Computed values

[r²SCAN+U] Rb2CoF6 in Fm-3m: Pugh's ductility index (B/G) = 2.29, longitudinal wave velocity = 3.01 km s⁻¹, transverse acoustic velocity = 1.58 km s⁻¹, mean acoustic wave velocity = 1.77 km s⁻¹, θ_Debye = 206 K, κph,min = 0.53 W m⁻¹ K⁻¹
[r²SCAN+U] LiTi3O6 in Cm: net magnetic moment μ = 0.0 μB per atom
[r²SCAN] Ba2Au4AlGe3 in P-4m2: avg. Bader charge (Ba) = 1.30 e, avg. Bader charge (Au) = -1.07 e, avg. Bader charge (Al) = 1.46 e, avg. Bader charge (Ge) = 0.07 e
[r²SCAN] V2MnIr in F-43m: volume-normalised absorption cross-section of a small spherical particle in water over 400–700 nm = 7.6 μm²/μm³, volume-normalised absorption cross-section of a small spherical particle in water over 700–1350 nm = 2.6 μm²/μm³
[r²SCAN with spin–orbit coupling] Rb2CdThSe4 in P2/m: SOC-corrected r2SCAN band gap = 2.00 eV
[r²SCAN+rVV10] In4Te3Se in P2/c: mean energy of the filled tellurium 5p states measured from the Fermi level = -3.41 eV, number of electrons in occupied 4p states per Se atom = 4.5, mean energy of the filled selenium 4p states measured from the Fermi level = -3.60 eV
[r²SCAN+U] KScPuCl6 in P-31c: net magnetic moment μ = 0.7 μB per atom
[r²SCAN] CaRuGa in P4/nmm, 99Ru Mössbauer spectrum: Ru Mössbauer isomer shift with respect to ruthenium metal = -0.52 mm/s, e²qQ for Ru = 0.74 mm/s, EFG Vzz (Ru) = 9.61 ×10²¹ V/m², asymmetry parameter of the electric field gradient at Ru = 0.00
[r²SCAN+U shifted to the HSE06 gap] BiFePaO5 in C2/c: refractive index at 589 nm in a direction 4° from the a axis = 2.34, refractive index along the b axis at 589 nm = 2.47, 589 nm index of refraction with vibration direction nearly normal to (001) = 2.62
[r²SCAN+rVV10] In2AlAs3 in I-4m2: shear elastic modulus = 32.9 GPa, elastic modulus (E) = 84.5 GPa, Poisson's ratio ν = 0.29, ρ = 5.09 g/cc, B = 65.6 GPa, universal anisotropy index A^U = 0.60
[r²SCAN] VNiRuAl in F-43m: number of electrons in occupied 3p states per Al atom = 2.5, mean energy of the filled aluminum 3p states measured from the Fermi level = -3.81 eV
[r²SCAN+U] CsBa2Mn2F11 in I4/mmm: atomic volume = 17 Å3/atom
[r²SCAN] Fe2MnAl in I4mm: partial DOS of Fe 3d states at EF per eV and Fe atom = 0.85, partial DOS of Mn 3d states at EF per eV and Mn atom = 0.65, partial DOS of Al 3p states at EF per eV and Al atom = 0.28
[r²SCAN] Mg3Pd4Al in I4/mmm: Mg–Pd nearest-neighbor distance = 2.67 Å, Pd–Al nearest-neighbor distance = 2.67 Å
[r²SCAN] HfPd6Zn5 in Cmmm: Pd–Zn nearest-neighbor distance = 2.63 Å, Hf–Pd nearest-neighbor distance = 2.72 Å
[HSE] K3TmBi2S6 in C2/m (remark: 4f levels left out): calculated Eg (direct) = 2.81 eV